- Ag2TaPO6 in C2/m: r2SCAN meta-GGA conduction-band effective mass 0.57 m₀
- hexagonal Ba$_5$Ca in P$\bar{6}$2m: DFT (PBEsol) second-order elastic constant C$_{33}$ 23.53 GPa, second-order elastic constant C$_{44}$ 5.61 GPa, ν$_{VRH}$ 0.255, polycrystalline longitudinal sound velocity 2.124 km/s, transverse acoustic velocity v$_T$ in polycrystalline form 1.218 km/s, Debye characteristic temperature from elastic data 106.3 K
- Hf$_2$ZrS$_4$Se$_2$, vanadium incorporated on the Zr sublattice in a sheet, 1 in every 4 substituted: r2SCAN meta-GGA substitutional energy 2.91 eV
- Ga19Sn2P15Sb6 in Cm, far pair: SevenNet-l3i5+D3(BJ) (machine-learned potential) pairwise interaction energy ΔE$_{int}$ (positive = repulsive) 0.151 eV
- cubic Ba$_4$Cu$_3$O$_6$Se in Im$\bar{3}$m, neutral antisite Se on the Cu sublattice, 28-atom supercell: r2SCAN meta-GGA average nearest-neighbor outward relaxation at the defect site 0.072 angstrom, largest host-atom relaxation distance 0.072 angstrom
- cubic Ba$_2$CaRuO$_6$ in Fm$\bar{3}$m: MS-B86bl (remark: not the ground state) density of electronic states g(E) within roughly 0.4 eV on either side of the Fermi level 0.345 states/eV per atom, spin polarization near E$_F$ 91.72 %, maximum site-projected spin moment 1.331 μ_B
- Ag₂BeI₄ in I4̄2m, No. 121, (1 0 1) facet, 16.7 Å film: r2SCAN+D4+SOC conduction band minimum below the vacuum level 3.15 eV
- monoclinic Y$_2$Sc$_4$O$_9$ in Cm, S incorporated on the O sublattice (site 7 of 9), x_S = 3.7%: HSE12s calculated maximum bandgap in the neighbourhood of the Fermi energy 4.556 eV, calculated E$_{gap}$ (HOMO-LUMO) 4.556 eV
- rhombohedral Cs$_2$SnHgBr$_6$ in R$\bar{3}$: HSE06 hybrid DFT calculated E$_g$^dir 1.727 eV, hole eff. mass (directional harmonic avg.) 0.435 m₀
- β-Al$_2$TiO$_5$, Pd incorporated on the Al sublattice, x_Pd = 12.5%: DFT (PBEsol) net spin magnetization integrated over the cell 1 μ_B, maximum site-projected spin moment 0.528 μ_B
- (11$\bar{2}$0) rhombohedral Ga$_5$N$_2$P$_2$Sb surface in R3m, thickness t = 3.6 Å: HSE06 hybrid DFT calculated E$_g$^dir 2.601 eV
- tetragonal ZrAu in P4/nmm, Ag incorporated on the Au sublattice, 1 in every 16 substituted: r2SCAN meta-GGA unit cell dimension a 3.536 angstrom, c 6.371 angstrom, average distance from the dopant site to its 14 nearest neighbors 3.133 angstrom, lattice volume change on a per-atom basis 0.006 %
- cubic Fe$_3$Ge in Pm$\bar{3}$m, Ag incorporated on the Fe sublattice, 1 in every 24 substituted: DFT (PBEsol) density of electronic states g(E) within roughly 0.4 eV on either side of the Fermi level 0.934 states/eV per atom, spin polarization near E$_F$ -53.43 %, net spin magnetization integrated over the cell 47.29 μ_B, maximum site-projected spin moment 2.179 μ_B
- trigonal Co$_2$PtTe$_6$ in P$\bar{3}$1m: PET-OMat-S (machine-learned potential) wavenumber of the lowest-lying optical phonon at the Brillouin zone centre (negative if imaginary) 74.46 cm^-1
- (100) tetragonal Ag$_2$AuVS$_4$ surface in I$\bar{4}$2m, thickness t = 11.1 Å: MACE-MPA-0 (machine-learned potential) surface formation energy 0.12 J/m2
- tetragonal Ca$_5$Ge$_3$ in I4/mcm: DFT (PBEsol) density of electronic states g(E) within roughly 0.4 eV on either side of the Fermi level 0.536 states/eV per atom